First-principles data

## hafnium(IV) silicate in I4<sub>1</sub>/amd, pair made of a P dopant on a Si site and a F dopant on an O site, charge -4, C1 symmetry, local vibrational mode: the 3rd highest of 3, mostly of atoms other than the defect's P and F, in a phonon gap
r²SCAN results
remark: may lie within the host's longitudinal optical band
normalized kinetic energy distribution (KED) weight of the O atom contributing most to the mode out of 5 nearby: 0.18
fraction of the mode's kinetic energy on one O atom 1.67 Å from the defect P atom: 0.10
fraction of the mode's kinetic energy on one O atom 2.61 Å from the defect F atom: 0.10
fraction of the mode's kinetic energy on a Si atom 2.13 Å from the defect's P atom: 0.10
fraction of the mode's kinetic energy on a nearby O atom (2nd largest contribution among 5 such atoms): 0.10
fraction of the mode's kinetic energy on a nearby O atom (3rd largest contribution among 5 such atoms): 0.08

## α-germanium, pair made of a H interstitial defect and Ga at a substitutional site, at the measured lattice, charge 0, Cs but nearly C3v symmetry, local vibrational mode: the 2nd highest of 3
r²SCAN results
remark: less sure, as it changed much with one k-point
proportion of the vibrational mode's kinetic energy localised on the hydrogen of the defect: 0.39
fraction of the mode's kinetic energy on a Ga atom 1.70 Å from the defect's H atom: 0.16
normalised kinetic energy distribution (KED) weight of the Ge atom contributing more to the mode out of 2 nearby: 0.09
modal KE fraction (nearby Ge, lower value of 2): 0.08
fraction of the mode's kinetic energy on a Ge atom 1.57 Å from the defect's H atom: 0.04
angular deviation from ⟨110⟩ of the motion of the hydrogen atom in the defect: 13 deg

## zinc-blende GaSb in F-43m, Zn on Ga's site next to interstitial H, charge 0, C3v symmetry, local vibrational mode: the 2nd highest of 2, a bend or wag of H across its bonds to Sb and Zn, 2-fold degenerate
r²SCAN results
remark: less sure, as it changed much with one k-point
proportion of the vibrational mode's kinetic energy localised on the hydrogen of the defect: 0.81
fraction of the mode's kinetic energy on a Sb atom 1.73 Å from the defect's H atom: 0.03
fraction of the mode's kinetic energy on a Zn atom 1.79 Å from the defect's H atom: 0.03

## wurtzite gallium mononitride, pair made of a Be dopant on a Ga site and a Be dopant on a Ga site, charge -1, Cs symmetry, local vibrational mode: the 2nd highest of 9
r²SCAN results
remark: may lie within the host's longitudinal optical band
mode kinetic energy fraction on the defect Be with the shorter nearest-neighbor Be–N distance: 0.44
fraction of the mode's kinetic energy on one N atom 1.71 Å from the defect Be atom: 0.11
fraction of the mode's kinetic energy on one N atom 1.72 Å from the defect Be atom: 0.11
fraction of the mode's kinetic energy on one N atom 1.70 Å from the defect Be atom: 0.06
vibration angle from the c-axis for the defect Be atom that is closer to its nearest N neighbor: 90 deg

## ZnTe in F-43m, Al on Zn's site next to a vacancy of Zn, charge -1, Cs symmetry, local vibrational mode: the highest of 3, mainly a stretch of Te-Al
r²SCAN results
proportion of the vibrational mode's kinetic energy localised on the aluminum of the defect: 0.88
fraction of the mode's kinetic energy on a Te atom 2.60 Å from the defect's Al atom: 0.08
angular deviation from ⟨111⟩ of the motion of the aluminum atom in the defect: 13 deg

## 2H-WS2 in P63/mmc, C on S's site next to a vacancy of S, 2H polytype, at the measured lattice, charge 0, C3v symmetry, local vibrational mode: the 2nd highest of 2
r²SCAN results
proportion of the vibrational mode's kinetic energy localised on the carbon of the defect: 0.87
fraction of the mode's kinetic energy on a W atom 1.97 Å from the defect's C atom (largest fraction among 3 such atoms): 0.04
fraction of the mode's kinetic energy on a W atom 1.97 Å from the defect's C atom (2nd largest fraction among 3 such atoms): 0.04
squared amplitude of the normalised mass-weighted eigenvector on a W atom 1.97 Å from the defect C, 3rd largest of 3 such values: 0.04
angle between the c axis and the displacement of the defect C atom: 0 deg

## hexagonal La2O3 in P-3m1, Si on La's site next to a vacancy of O, charge +1, at a 4-fold site of O, C1 but nearly Cs symmetry, local vibrational mode: the highest of 3
r²SCAN results
proportion of the vibrational mode's kinetic energy localised on the silicon of the defect: 0.40
mode kinetic energy fraction on O at 1.71 Å from the defect Si atom (higher value of 2 such neighbors): 0.30
kinetic energy distribution (KED) fraction for the more weakly contributing of 2 O atoms located 1.71 Å from the defect Si: 0.25
angle between the c axis and the displacement of the defect Si atom: 87 deg

## 2H-moly disulfide in P6<sub>3</sub>/mmc, O dopant on a S site, 2H polytype, at the measured lattice, charge 0, C3v symmetry, local vibrational mode: the highest of 3
r²SCAN results
proportion of the vibrational mode's kinetic energy localised on the oxygen of the defect: 0.83
fraction of the mode's kinetic energy on a Mo atom 2.06 Å from the defect's O atom (largest fraction among 3 such atoms): 0.03
fraction of the mode's kinetic energy on a Mo atom 2.06 Å from the defect's O atom (2nd largest fraction among 3 such atoms): 0.03
squared amplitude of the normalised mass-weighted eigenvector on a Mo atom 2.06 Å from the defect O, 3rd largest of 3 such values: 0.03
angle between the c axis and the displacement of the defect O atom: 0 deg

## zinc-blende boron monoarsenide, pair made of a H interstitial defect and a Si dopant on an As site, charge 0, Cs symmetry, local vibrational mode: the 2nd highest of 9
r²SCAN results
proportion of the vibrational mode's kinetic energy localised on the hydrogen of the defect: 0.70
fraction of the mode's kinetic energy on a B atom 1.22 Å from the defect's H atom: 0.23
proportion of the vibrational mode's kinetic energy localised on the silicon of the defect: 0.06
angular deviation from ⟨100⟩ of the motion of the hydrogen atom in the defect: 24 deg

## ferroelectric orthorhombic hafnium(IV) oxide, pair made of a Sc dopant on a Hf site and a C dopant on an O site, charge +2, at a 3-fold site of O, C1 symmetry, local vibrational mode: the 2nd highest of 2, an asymmetric O-C-O stretch
r²SCAN results
proportion of the vibrational mode's kinetic energy localised on the carbon of the defect: 0.59
fraction of the mode's kinetic energy on one O atom 1.41 Å from the defect C atom: 0.20
fraction of the mode's kinetic energy on one O atom 1.40 Å from the defect C atom: 0.14

## zinc-blende aluminium arsenide, pair made of an O dopant on an As site and an O dopant on an As site, charge +2, C2v symmetry, local vibrational mode: the 3rd highest of 10 found about its light atoms, shared by the defect's O and O
r²SCAN results
remark: further local modes may be missing
mode kinetic energy fraction on the second of the defect's two O atoms: 0.35
fractional contribution of one of the defect's two oxygen atoms to the kinetic energy of the mode: 0.35
fraction of the mode's kinetic energy on one Al atom 1.90 Å from the defect O atom: 0.10
fractional contribution to the mode's kinetic energy from the largest contributor of 3 aluminum atoms 1.94 Å from the defect's oxygen: 0.04
KE(Al)/KE(mode) for Al at 1.94 Å from defect O (2nd highest ratio of 3 such atoms): 0.04
proportion of the vibrational mode's kinetic energy carried by an Al neighbour 1.94 Å away from the O of the defect (3rd greatest share of 3 such neighbours): 0.02

## zinc-blende indium monophosphide, pair made of the In vacancy and a P antisite on the In site, charge -1, Cs symmetry, local vibrational mode: the 7th highest of 10 found about its light atoms, mostly of atoms other than the defect's P, in a phonon gap
r²SCAN results
remark: further local modes may be missing
squared amplitude of the mode's normalized mass-weighted eigenvector on one P atom 2.19 Å from the defect's P: 0.33
fractional contribution to the mode's kinetic energy from one P neighbor 2.29 Å from the defect P (top contributor of 2 such neighbors): 0.16
kinetic energy distribution (KED) fraction of the mode for P at 2.29 Å from the defect P (lower-share atom of 2): 0.14
squared amplitude of the mode's normalized mass-weighted eigenvector on one P atom 2.28 Å from the defect's P: 0.09
mode KE fraction on one nearby P: 0.04

## wurtzite ZnO in P63mc, Na on Zn's site next to S on O's site, charge +3, C1 but nearly Cs symmetry, local vibrational mode: the highest of 6 found about its light atoms
r²SCAN results
remark: further local modes may be missing
mode kinetic energy fraction on O at 1.63 Å from the defect S atom (higher value of 2 such neighbors): 0.38
proportion of the vibrational mode's kinetic energy localised on the sulfur of the defect: 0.31
kinetic energy distribution (KED) fraction for the more weakly contributing of 2 O atoms located 1.63 Å from the defect S: 0.30
angle between the c axis and the displacement of the defect S atom: 87 deg

## wurtzite aluminium nitride in P6<sub>3</sub>mc, pair made of a H interstitial defect and a Zr dopant on an Al site, charge 0, Cs symmetry, local vibrational mode: the 2nd highest of 3
r²SCAN results
proportion of the vibrational mode's kinetic energy localised on the hydrogen of the defect: 0.96
angle between the c axis and the displacement of the defect H atom: 89 deg

## zinc-blende ZnSe in F-43m, pair made of a H interstitial defect and a Cl dopant on a Se site, charge 0, C2v symmetry, local vibrational mode: the 4th highest of 4
r²SCAN results
remark: may lie within the host's longitudinal optical band
proportion of the vibrational mode's kinetic energy localised on the chlorine of the defect: 0.49
mode KE fraction on one Zn at 2.37 Å from defect Cl (higher of 2 values): 0.06
kinetic energy fraction of the mode localized on the smaller contributor of the 2 Zn neighbors at 2.37 Å from the defect Cl: 0.05
mode KE fraction on one Zn at 1.69 Å from defect H (higher of 2 values): 0.02
kinetic energy fraction of the mode localized on the smaller contributor of the 2 Zn neighbors at 1.69 Å from the defect H: 0.02
angular deviation from ⟨110⟩ of the motion of the chlorine atom in the defect: 0 deg

## cubic Sc2O3 in Ia-3, Al on Sc's site next to interstitial H, charge +1, C1 symmetry, local vibrational mode: the 2nd highest of 3, a bend or wag of H across its bond to O
r²SCAN results
proportion of the vibrational mode's kinetic energy localised on the hydrogen of the defect: 0.94
angular deviation from ⟨100⟩ of the motion of the hydrogen atom in the defect: 23 deg

## alpha-quartz germanium(IV) oxide, pair made of a P dopant on a Ge site and a N dopant on an O site, charge 0, C1 symmetry, local vibrational mode: the 4th highest of 7, in a phonon gap
r²SCAN results
proportion of the vibrational mode's kinetic energy localised on the phosphorus of the defect: 0.29
fractional contribution to the mode's kinetic energy from the largest contributor of 3 oxygen atoms 1.58 Å from the defect's phosphorus: 0.25
KE(O)/KE(mode) for O at 1.58 Å from defect P (2nd highest ratio of 3 such atoms): 0.14
proportion of the vibrational mode's kinetic energy carried by an O neighbour 1.58 Å away from the P of the defect (3rd greatest share of 3 such neighbours): 0.14
mode KE fraction on one nearby Ge: 0.06
proportion of the vibrational mode's kinetic energy localised on the nitrogen of the defect: 0.04

## rhombohedral lanthanum aluminium oxide, pair made of a Si dopant on an Al site and a N dopant on an O site, charge +4, C1 symmetry, local vibrational mode: the 5th highest of 5 found about its light atoms
r²SCAN results
proportion of the vibrational mode's kinetic energy localised on the nitrogen of the defect: 0.45
fraction of the mode's kinetic energy on one O atom 1.45 Å from the defect N atom: 0.17
fraction of the mode's kinetic energy on one O atom 1.47 Å from the defect N atom: 0.12
proportion of the vibrational mode's kinetic energy localised on the silicon of the defect: 0.08
fractional contribution to the mode's kinetic energy from the largest contributor of 3 oxygen atoms 1.60 Å from the defect's silicon: 0.08
KE(O)/KE(mode) for O at 1.60 Å from defect Si (2nd highest ratio of 3 such atoms): 0.04

## zinc-blende gallium monoarsenide, pair made of an O dopant on an As site and a N dopant on an As site, charge +1, Cs symmetry, local vibrational mode: the 5th highest of 6
r²SCAN results
proportion of the vibrational mode's kinetic energy localised on the oxygen of the defect: 0.90
mode KE fraction on one Ga at 2.02 Å from defect O (higher of 2 values): 0.03
kinetic energy fraction of the mode localized on the smaller contributor of the 2 Ga neighbors at 2.02 Å from the defect O: 0.02
angular deviation from ⟨110⟩ of the motion of the oxygen atom in the defect: 8 deg

## zinc-blende cadmium(II) telluride, F dopant on a Te site, charge +1, C2v symmetry, local vibrational mode: the highest of 2, an asymmetric Cd-F-Cd stretch
r²SCAN results
proportion of the vibrational mode's kinetic energy localised on the fluorine of the defect: 0.94
mode KE fraction on one Cd at 2.21 Å from defect F (higher of 2 values): 0.03
kinetic energy fraction of the mode localized on the smaller contributor of the 2 Cd neighbors at 2.21 Å from the defect F: 0.03
angular deviation from ⟨110⟩ of the motion of the fluorine atom in the defect: 0 deg

## 2H-tungsten(IV) selenide in P6<sub>3</sub>/mmc, pair made of the W vacancy and an O dopant on a Se site, 2H polytype, at the measured lattice, charge -1, Cs symmetry, local vibrational mode: the highest of 4
r²SCAN results
remark: the ground state's spin is unsure
proportion of the vibrational mode's kinetic energy localised on the oxygen of the defect: 0.93
fraction of the mode's kinetic energy on a W atom 1.95 Å from the defect's O atom: 0.04
fraction of the mode's kinetic energy on a W atom 1.96 Å from the defect's O atom: 0.03
angle between the c axis and the displacement of the defect O atom: 36 deg

## hafnium zirconate in Pc, pair made of a H interstitial defect and a La dopant on a Zr site, polar orthorhombic phase, Hf and Zr in alternate (001) planes, charge -2, C1 symmetry, local vibrational mode: the 2nd highest of 3
r²SCAN results
proportion of the vibrational mode's kinetic energy localised on the hydrogen of the defect: 0.95
fraction of the mode's kinetic energy on one O atom 2.28 Å from the defect H atom: 0.02

## Cu2O in Pn-3m, vacancy of Cu next to interstitial H, charge 0, C3v symmetry, local vibrational mode: the 2nd highest of 5, a bend or wag of H across its bond to O, 2-fold degenerate
r²SCAN results
remark: may depend on the cell's size and k-points
proportion of the vibrational mode's kinetic energy localised on the hydrogen of the defect: 0.96
fraction of the mode's kinetic energy on one O atom 1.03 Å from the defect H atom: 0.04

## wurtzite beryllium monoxide in P6<sub>3</sub>mc, pair made of a H interstitial defect and a B dopant on a Be site, charge 0, Cs symmetry, local vibrational mode: the 2nd highest of 3, a bend or wag of H across its bond to B
r²SCAN results
proportion of the vibrational mode's kinetic energy localised on the hydrogen of the defect: 0.96
angle between the c axis and the displacement of the defect H atom: 90 deg